Pd2As on InAs(100) by r²SCAN → interfacial energy γ 0.62 J/m^2
NiAs on AlAs(001) by r²SCAN → interfacial energy γ 1.03 J/m^2
Ni2B on c-BN(110) by r²SCAN → interfacial energy γ 4.01 J/m^2
HfGa3 on Ga2AsSb(001) by r²SCAN → interfacial energy γ 0.95 J/m^2
TaS2 on Si(110) by r²SCAN → interfacial energy γ 0.84 J/m^2
Ti4P3 on O-terminated diamond(100) by r²SCAN → interfacial energy γ -3.56 J/m^2
Y3Si5 on AlGaAs2(001) by r²SCAN → interfacial energy γ -0.28 J/m^2
CoAl on 6H-SiC(000-1) by r²SCAN → interfacial energy γ 1.74 J/m^2
MgIr2 on AlN(0001) by r²SCAN → interfacial energy γ 1.71 J/m^2
Cr on InAs(100) by r²SCAN → interfacial energy γ 1.41 J/m^2
CoSn2 on AlSb(110) by r²SCAN → interfacial energy γ 0.51 J/m^2
Pd2Ga on 6H-SiC(0001) by r²SCAN → interfacial energy γ 1.44 J/m^2